Computed values

trigonal intermetallic Pd2In3 [#164] was studied in rSCAN, where its theoretical band gap equals 0.00 eV.

hexagonal lithium tantalum telluride (LiTaTe2) [#194] was studied in SevenNet-0 (machine-learned potential), where its formation energy equals -0.52 eV/atom.

C24F16N2 [P21/c] was studied in r2SCAN+D3(BJ), where its theoretical smallest direct gap equals 1.877 eV.

Within hybrid DFT (HSE06), bixbyite In2O3 [#206] ((111) plane strained biaxially by -1.5%) is found to have a theoretical band gap of 2.65 eV. When unstrained In2O3 (Ia-3) is measured, the band gap is 2.7 eV (300 K, indirect).

Within PET-OMat-S+D3(BJ) (machine-learned potential), La2SnBr2 [R-3m] (-1% biaxial strain in the (0001) plane) is found to have a volume of 34.6 Å³/atom.

Within hybrid DFT (HSE06), tetragonal Sr2Ca2Sb2S [#139] is found to have a lattice constant a of 5.190 Å, a lattice constant c of 17.16 Å, a density of 3.815 g/cm³, a mean distance to the nearest neighbour of 2.922 Å, a shortest distance from Ca to its first shell of neighbours of 2.595 Å and a longest distance from Ca to its first shell of neighbours of 2.595 Å.

Within BLYP, trigonal Ge3SeTe2 [#156] (remark: doubtful: it relaxed to a cell whose proportions differ from the given one's by over 8%; without LO-TO splitting) is found to have a highest zone-center phonon of 194 cm-1.

Within DFT (PBEsol), Ir3RuO8 [Immm] (+3% uniaxial strain along [100], other dimensions held) is found to have a density of states within about 0.4 eV of the Fermi level of 0.483 states/eV per atom, an energy relative to the unstrained cell of 18.51 meV/atom and a uniaxial stress, positive in tension of 18.47 GPa.

stannite Cu2CdSnS4 [I-42m] (-0.5% uniaxial strain along [100]) was studied in vdW-DF-cx, where its energy relative to the unstrained cell equals 0.548 meV/atom and its uniaxial stress, positive in tension equals -0.180 GPa.

triclinic C12H14N4O6Zn [#2] was studied in rVV10, where its formation energy equals -0.47 eV/atom.

Within DFT (PBEsol), CuV2Se4 [C2/m] is found to have a formation energy of -0.61 eV/atom.

trigonal Sn2TiS3Te3 [#156] was studied in SCAN (remark: doubtful: it includes the strain energy of another functional's geometry), where its formation energy equals -0.49 eV/atom.

Within r2SCAN+D3(BJ), rhombohedral ordered Hf0.75Zr0.25S2 [#166] (+1.2% axial strain in the [1-100] direction) is found to have a volume of 23.0 Å³/atom.

C32H22CuN8O4S4 [P1] (at 2 GPa) was studied in HSE06+D3(BJ) (remark: doubtful: the cell isn't fully relaxed), where its theoretical band gap equals 1.72 eV.

Within HISS, tetragonal In2CS [#115] is found to have an electron effective mass of 0.27 m_e.

Within MS2, cubic CaGeBr6 [#225] (in the SrGeBr6 lattice) is found to have a theoretical band gap of 0.30 eV.

LaIrBiO6 [P-31c] (on the lattice of LaIrSbO6) was studied in hybrid DFT (HSE06), where its magnetic moment equals 0.11 μB/atom.

orthorhombic intermetallic VCo4Ga3 [#63] (external pressure of 2.5 GPa) was studied in DFT (PBEsol), where its longest distance from V to its first shell of neighbours equals 2.469 Å and its change in volume equals -1.149 %.

Within BEEF-vdW, rhombohedral yttrium copper aluminum germanide (YCuAl4Ge2) [#166] is found to have a density of states within about 0.2 eV of the Fermi level of 0.179 states/eV per atom.

K2ZrTaN6 [P4/mmm] (P4/mmm order with 67% unlike pairs) was studied in PET-MAD-S 1.6 (machine-learned potential), where its energy relative to the Fm-3m order equals 18.37 meV/atom.

orthorhombic copper zinc lead telluride (Cu2ZnPbTe4) [#39] was studied in DFT (r2SCAN), where its density equals 6.377 g/cm³, its mean distance to the nearest neighbour equals 2.625 Å, its lattice constant a equals 8.870 Å, its lattice constant b equals 8.639 Å, its lattice constant c equals 12.37 Å and its mean distance from the Pb site to its 4 nearest neighbours equals 2.988 Å.

Within PET-OMAD-S+D3(BJ) (machine-learned potential), orthorhombic ordered Ga0.2Al0.8As0.2Sb0.8 [#44] (external pressure of 2 GPa) is found to have a volume of 26.0 Å³/atom.

triclinic C8H6Br4 [#2] (external pressure of 2 GPa) was studied in r2SCAN+rVV10+SOC, where its theoretical smallest direct gap equals 3.374 eV.

Within hybrid DFT (HSE06), rhombohedral ordered Cd0.5Hg0.5S0.5Se0.5 [#160] is found to have a formation energy of -0.49 eV/atom.